1. α-alumina [R3̄c], La-Mg pair (LaAl–MgAl), charge 0, spin 1/2, about C1 symmetry, nucleus: La with 10 O at 2.14 to 3.01 Å, part of the defect, 4.1 Å from the atom with the most spin: hybrid DFT (HSE06) (remark: the isotropic part lacks core polarization) principal ¹³⁹La hyperfine coupling of smallest magnitude 7.38 MHz, ¹³⁹La A-tensor principal component (intermediate in magnitude) 8.00 MHz, largest-magnitude principal value of the ¹³⁹La hyperfine tensor 173 MHz